First-principles data

When the etch step HBr(g) → Br (on 1 Si) + H (on 1 N) (HBr splitting its H-Br bond, starting over Si and N) on pristine (10-10) facet of β-phase Si3N4 (in-plane cell area of 1.32 nm²) is calculated with r2SCAN+rVV10 (remark: not checked against measurements), the energy of adsorption before reaction (negative = favourable) is -0.71 eV and the E(product) − E(separated reactants) is -2.07 eV.
When an O atom (neighbours Ga at 1.85 Å (which has 4 O), Ga at 1.86 Å (4 O), In at 2.14 Å (5 O)) in low-density amorphous structure of InGaZnO4 at 5.24 grams per cubic centimetre (quenched structure 7, no defects, broadening of 1 eV, energy axis shifted so the ZnO peak matches experiment) is calculated with LAK with a full core hole on r2SCAN geometries (remark: not checked against measurements; a learned potential made the glass), the O K-edge σ_abs at peak 1 of 3 is 1.01 Mb, the O K-edge XAS peak cross-section (peak 2 of 3) is 0.72 Mb and the σ_peak (O K-edge XAS, peak 3 of 3) is 0.54 Mb.
When the band of the bend of GeH bonded to three Si (4 modes per cell) at the reacting site before the step H* + H* → H2(g) (at two neighbouring top atoms (Ge-H and Ge-H)) on H-covered Si(111) (1.2 nm² cell) is calculated with r2SCAN+rVV10, the harmonic frequency ω of the band's lowest-frequency mode is 568 cm⁻¹ and the highest harmonic frequency in the band is 579 cm⁻¹.
When O vacancy decorated with 2 F atoms near the amorphous Al2O3/amorphous SiO2 interface (at a depth of 0.6 Å in amorphous Al2O3 from interface 1) is calculated with r2SCAN meta-GGA (remark: one site in one model; a lower structure may be missing; not checked against measurements), the E_b (positive = bound) vs. 2 isolated interstitial F atoms 4.7 Å into a-SiO2, E_F at the VBM of a-Al2O3 is 6.10 eV.
We ran r2SCAN-D4//ωB97X-D3(BJ) on the gas-phase dissociative ionization e⁻ + Ru(acac)2(cod) → Ru(acac)2⁺ + cod + 2 e⁻ (acac: acetylacetonato, cod: 1,5-cyclooctadiene) (remark: not checked against measurements; an electronic state is unsure) and found that its 0 K thermochemical limit for the reaction is 8.57 eV.
When adsorbed N2H4 on Ru(10-15) with preadsorbed NH at 8.9 per nm² (A = 1.35 nm²) is calculated with r2SCAN+rVV10//rev-vdW-DF2 (remark: the same calculation in rev-vdW-DF2 missed its lab check on clean surfaces), the chemisorption or physisorption energy (negative if bound) is -1.30 eV and the adsorption energy penalty vs. the clean surface (positive = weaker binding) is 0.95 eV.
When the etch step (*NH)SiF3 + HF(g) → *NH2 + SiF4(g) (HF breaking the last Si-N back bond) on α-cristobalite SiO2(101) with 4.9 single silanols per nm² (1.63 nm² cell) is calculated with r2SCAN+rVV10 (remark: the reference surface relaxed to a lower form; the saddle covers only part of the step), the change in surface-normal dipole per cell at the TS vs. the pre-reaction surface (outward positive) is -0.20 e Å.
When interstitial carbon close to the interface of Al2O3 with the (0001) face of 4H-SiC (d = 5.4 Å into 4H-SiC, interface 2, 4H-SiC (000-1) (C face)/Al2O3, q = +2: bonded to 1 C + 2 Si, q = -2: bonded to 4 Si) is calculated with TASK (remark: one site in one model; its depth differs with its charge; the same calculation in HSE06 missed its lab check), the E_t − E_v (+2/+1), 4H-SiC is 0.68 eV and the E_t − E_v (0/-1), 4H-SiC is 2.29 eV.
When a single F adatom on monolayer 1T-HfS2 is calculated with rev-vdW-DF2 (remark: the same calculation in r2SCAN+rVV10 missed its lab check on barriers), the lowest hopping diffusion barrier is 0.800 eV.
We ran binary-encounter-Bethe (BEB) theory on G0W0 levels//ωB97X-D3(BJ) on gaseous ZnH(tBu) (name: (tert-butyl)hydridozinc) (remark: not checked against measurements) and found that its 10 eV total electron ionisation (EI) cross-section is 0.214 Å², its 12 eV total electron ionisation (EI) cross-section is 0.666 Å², its 15 eV total electron ionisation (EI) cross-section is 2.25 Å², its 20 eV total electron ionisation (EI) cross-section is 5.66 Å², its 30 eV total electron ionisation (EI) cross-section is 10.5 Å² and its 50 eV total electron ionisation (EI) cross-section is 14.4 Å².
When the reaction CoCp(CO)2* → CoCp(CO)* + CO* on Co/Si-terminated CoSi2(110) is calculated with rev-vdW-DF2 (remark: this method puts whole depositions too far uphill), the energy of reaction with all species adsorbed separately is -1.24 eV.
When an F atom (bonded to W; F-W 1.83 Å; one of 2 alike) of intact adsorbed WF6 on clean m-ZrO2(-111) (coverage 0.75 × 10¹⁴ cm⁻²) is calculated with r2SCAN ΔSCF on r2SCAN+rVV10 geometries (remark: not checked against measurements; at best metastable, as a reacted form is lower), the initial-state contribution to the F 1s core-level shift relative to F bonded to W in gas-phase WF6 is -0.74 eV.